1. Y5Bi4P (I4/m): HSE06 computed band gap with spin-orbit coupling 0.00 eV
2. TaWTe4 (Pmn2_1, orthorhombic): HSE06 computed band gap with spin-orbit coupling 0.00 eV